Simulation summary

| compound | case | theory | remark | result |
|---|---|---|---|---|
| an O vacancy with added N near the interface of amorphous HfO2 on amorphous InGa3Zn2O8 | 2.0 Å into the amorphous HfO2 from interface 1 | r2SCAN | one site in one model; a metastable level in HSE06; includes a wider rearrangement of the stack; the same calculation in HSE06 missed its lab check | Et − Ev (+2/+1), a-InGa3Zn2O8 1.33 eV |
| interstitial H near the interface of amorphous Al2O3 on amorphous InGa3Zn2O8 | 1.9 Å into the amorphous Al2O3 from interface 1, bonded to 1 O at charge +1, bonded to 1 Ga at charge -1 | TASK | one site in one model; one charge is only metastable; the H stays a proton, with its electrons on the stack's own atoms; the same calculation in HSE06 missed its lab check | Et − Ev (+1/0), a-InGa3Zn2O8 3.21 eV |